{"formula": "Au3Mn2", "sg": "I4/mmm", "case": "+3% biaxial strain parallel to (001)", "xc": "rSCAN", "density of states within about 0.2 eV of the Fermi level [states/eV per atom]": 0.369, "spin polarisation near the Fermi level [%]": -21.87, "largest spin moment on one atom [μB]": 4.159}
{"formula": "FeSe", "sg": "P63/mmc", "xc": "GGA-PBEsol", "remark": "not the ground state", "density of states within about 0.2 eV of the Fermi level [states/eV per atom]": 1.240, "mean Fermi velocity [10⁵ m/s]": 3.046, "spin polarisation near the Fermi level [%]": -50.39, "largest spin moment on one atom [μB]": 2.317}
{"formula": "Au2NiFe", "sg": "P4mm", "xc": "LDA", "density of states within about 0.2 eV of the Fermi level [states/eV per atom]": 0.813, "mean Fermi velocity [10⁵ m/s]": 3.122, "spin polarisation near the Fermi level [%]": -63.07, "largest spin moment on one atom [μB]": 2.635, "magnetocrystalline anisotropy (positive for an easy axis) [meV/atom]": -0.154, "magnetocrystalline anisotropy per volume (positive for an easy axis) [MJ/m³]": -1.784}
{"formula": "NbGaO2", "sg": "R-3m", "xc": "r²SCAN", "density of states within about 0.2 eV of the Fermi level [states/eV per atom]": 0.357, "mean Fermi velocity [10⁵ m/s]": 5.614}
{"formula": "Zn2Nb", "sg": "I4/mmm", "xc": "LDA", "density of states within about 0.2 eV of the Fermi level [states/eV per atom]": 0.274, "mean Fermi velocity [10⁵ m/s]": 7.216}
{"formula": "Heusler SnCuNi2", "case": "under +1.5% shear between [110] and [001]", "xc": "GGA-PBEsol", "density of states within about 0.2 eV of the Fermi level [states/eV per atom]": 0.538, "mean Fermi velocity [10⁵ m/s]": 6.208, "energy relative to the unstrained cell [meV/atom]": 0.884, "shear stress [GPa]": 1.483}
{"formula": "InMnNb2", "sg": "P4/mmm", "case": "-1.5% biaxial strain parallel to (001)", "xc": "mTASK", "density of states within about 0.2 eV of the Fermi level [states/eV per atom]": 0.594, "mean Fermi velocity [10⁵ m/s]": 4.433}
{"formula": "AgCu", "sg": "Pmma", "xc": "r²SCAN-L", "density of states within about 0.2 eV of the Fermi level [states/eV per atom]": 0.331}
{"formula": "WV2Ti", "sg": "Immm", "xc": "AM05", "density of states within about 0.2 eV of the Fermi level [states/eV per atom]": 1.365, "mean Fermi velocity [10⁵ m/s]": 3.100}
{"formula": "Al4SnFe5", "sg": "P4/mmm", "xc": "GGA-PBEsol", "density of states within about 0.2 eV of the Fermi level [states/eV per atom]": 1.000, "spin polarisation near the Fermi level [%]": -63.96, "largest spin moment on one atom [μB]": 0.760, "orbital moment of the most magnetic element [μB]": 0.036}
{"formula": "GaInCd2Ag2", "sg": "Pm", "xc": "r²SCAN+D3(BJ)-ATM", "density of states within about 0.2 eV of the Fermi level [states/eV per atom]": 0.287}
{"formula": "TaHf2S5Te", "sg": "Cm", "xc": "HSE06+D3(BJ)", "density of states within about 0.2 eV of the Fermi level [states/eV per atom]": 0.245}
{"formula": "Ni3Cr5", "sg": "Cmmm", "xc": "rVV10", "density of states within about 0.2 eV of the Fermi level [states/eV per atom]": 1.029}
{"formula": "TiSTe", "sg": "P3m1", "case": "(0001) in-plane biaxial strain of +3.6%, no out-of-plane cell relaxation", "xc": "rev-vdW-DF2", "density of states within about 0.2 eV of the Fermi level [states/eV per atom]": 0.513, "energy relative to the unstrained cell [meV/atom]": 19.75, "mean in-plane stress, positive in tension [GPa]": 3.893}
{"formula": "InCuSTe", "sg": "R3m", "xc": "PBEsol+SOC", "density of states within about 0.2 eV of the Fermi level [states/eV per atom]": 0.266}
{"formula": "Ga4CoIrSc2", "sg": "Amm2", "case": "-1% biaxial strain parallel to (001)", "xc": "BLYP", "density of states within about 0.2 eV of the Fermi level [states/eV per atom]": 0.722}
{"formula": "MnVBaP2", "sg": "I-4m2", "case": "-0.75% biaxial strain parallel to (001)", "xc": "HSE", "remark": "doubtful", "density of states within about 0.2 eV of the Fermi level [states/eV per atom]": 0.168, "spin polarisation near the Fermi level [%]": -96.69, "largest spin moment on one atom [μB]": 3.760}
{"formula": "Sn2Co4Fe3", "sg": "P-3m1", "xc": "AM05+SOC", "density of states within about 0.2 eV of the Fermi level [states/eV per atom]": 0.982, "largest spin moment on one atom [μB]": 2.836, "largest orbital moment on one atom, in size [μB]": 0.069}
{"formula": "MoNb3Hf2C4", "sg": "P3m1", "xc": "GGA-PBEsol", "remark": "doubtful: the average over energy may be far from the value at the Fermi level itself, and can even change the other way", "density of states within about 0.2 eV of the Fermi level [states/eV per atom]": 0.712}
{"formula": "Ti2VSi2C5", "sg": "P3m1", "case": "in the NbTi2Si2C5 lattice", "xc": "AM05", "density of states within about 0.2 eV of the Fermi level [states/eV per atom]": 0.539, "spin polarisation near the Fermi level [%]": 20.65, "largest spin moment on one atom [μB]": 0.290}
{"formula": "trigonal BaSi2", "sg": "P-3m1", "case": "-3% uniaxial strain along [1-100], other dimensions held", "xc": "GGA-PBEsol", "density of states within about 0.2 eV of the Fermi level [states/eV per atom]": 0.353, "mean Fermi velocity [10⁵ m/s]": 6.018, "energy relative to the unstrained cell [meV/atom]": 9.306, "uniaxial stress, positive in tension [GPa]": -4.090}
{"formula": "Al5NiAgRh", "sg": "P3m1", "case": "P = 2 GPa", "xc": "r²SCAN", "density of states within about 0.2 eV of the Fermi level [states/eV per atom]": 0.215}
{"formula": "IrBa2O4", "sg": "I4/mmm", "case": "-1% biaxial strain parallel to (001)", "xc": "rSCAN", "density of states within about 0.2 eV of the Fermi level [states/eV per atom]": 0.498}
{"formula": "Ba2PtNiS6", "sg": "Fm-3m", "case": "at 2 GPa", "xc": "LAK", "density of states within about 0.2 eV of the Fermi level [states/eV per atom]": 1.023}